Simulation summary

r2SCAN meta-GGA predicts that LiAlS2 (P-3m1) has a calculated energy gap of 3.3 eV.
When unstrained SrPtGe3 (BaNiSn3 type, I4mm) is measured, the band gap is 0 eV (a metal, no gap). WC gives SrPtGe3 (I4mm, No. 107) ([001] axis strained by +3.6%, remaining dimensions unchanged) a calculated energy gap of 0.0 eV.
r2SCAN+rVV10 gives Sc2N (P-3m1) a calculated energy gap of 0.0 eV.
HSE06 hybrid DFT gives CdAlSbS (R3m, No. 160) a calculated energy gap of 1.0 eV.
DFT (PBEsol) predicts that Y4AgIn (P4/mmm, No. 123) has a calculated energy gap of 0.0 eV.
HSE06 hybrid DFT gives CaPdTe (F-43m, No. 216) a calculated energy gap of 0.8 eV.
HSE06 hybrid DFT gives MgZn4SSe4 (R3m, No. 160) (same cell size and shape as CdZn4SSe4) a calculated energy gap of 2.5 eV.
r2SCANh predicts that NbRuSb half-Heusler has a calculated energy gap of 1.1 eV.